First-principles data

r²SCAN predicts that SrMg6Zn6 (space group Immm) has an electric field gradient V_zz at Sr of -0.70 ×10²¹ V/m², an asymmetry parameter η of the Sr EFG tensor of 0.90, an absolute value of eQV_zz/h at the strontium nucleus of 5.15 MHz and a frequency of the uppermost Sr NQR line of 0.799 MHz.
r²SCAN+rVV10 shifted to the HSE06 gap gives C10H14N2O6 (space group C2, No. 5) an E_onset (direct absorption, α = 1/μm) of 4.46 eV, a theoretical excess of the optical onset over the energy gap of 0.02 eV, an E_onset (direct absorption, α = 10/μm) of 4.46 eV, a direct absorption coefficient at 589 nm of 0.00 per μm and a η_max of an ideal 0.5 μm thick solar cell (direct transitions only) of 0.0 %.
r²SCAN gives Ag2Mo2O5(SeO3)2 (space group C2/c, No. 15) a distance between the nearest selenium and oxygen atoms of 1.69 angstrom, a distance between the nearest molybdenum and oxygen atoms of 1.71 angstrom and a distance between the nearest silver and oxygen atoms of 2.38 angstrom.
r²SCAN+rVV10 predicts that RbBaTaO4 (space group P21/m, No. 11) has an energy above the ground-state hull of 145 meV per atom, a cohesive energy of 6.12 eV per atom, a calculated density of 4.43 g/cm3 and a formation energy E_f calculated with spin–orbit coupling (SOC) of -2.862 eV per atom.
r²SCAN gives Ni2RhCu2 (space group C2/m, No. 12) a D(E_F) of 0.96 per eV per atom.
r²SCAN predicts that Sc4MgGa5 (space group P4/mmm, No. 123) has a product of resistivity and electron mean free path along the least favourable axis of 28.5 ×10⁻¹⁶ Ω m².
r²SCAN predicts that Sc4GaSiC2 (space group P-6m2) has a theoretical electronic band gap of 0.0 eV.
r²SCAN+rVV10 shifted to the HSE06 gap gives SrTeSe2 (space group Pm, No. 6) a static refractive index n(0) of 3.35, an electronic part of the relative permittivity (ε_el) of 11.2, a 589 nm refractive index of 3.85, a static electronic birefringence of 1.221, a Δn(589 nm) of 2.287 and an E_onset (direct absorption, α = 1/μm) of 1.15 eV.
r²SCAN predicts that Mn4GeC2As (space group P-6m2, No. 187) has a perceptual lightness L* of 77, a CIE a* of 1, a b* coordinate in CIELAB colour space of 0.00 and a C* of 1.
r²SCAN predicts that Zr8Sn4CN3 (space group P-3m1) has a ħω_p of 4.91 eV, a root mean square (RMS) electron velocity on the Fermi surface of 6.59 ×10⁵ m/s, a ρ·λ of 14.3 ×10⁻¹⁶ Ω m², a smallest principal plasma frequency of 2.31 eV, an ω_p,max of 5.78 eV and a product of resistivity and electron mean free path along the most favourable axis of 10.5 ×10⁻¹⁶ Ω m².
r²SCAN predicts that RhPt3Ge4 (space group Pm, No. 6) has a reflectance at 450 nm of 53 %, a reflectance at 550 nm of 50 %, a reflectance at 633 nm of 48 % and a reflectance at 650 nm of 48 %.
r²SCAN+rVV10 shifted to the HSE06 gap gives Rb2KOBr (space group P4/mmm) a theoretical excess of the optical onset over the energy gap of 0.06 eV, an E_onset (direct absorption, α = 10/μm) of 5.28 eV, a direct absorption coefficient at 589 nm of 2.3 per μm and a η_max of an ideal 0.5 μm thick solar cell (direct transitions only) of 23.5 %.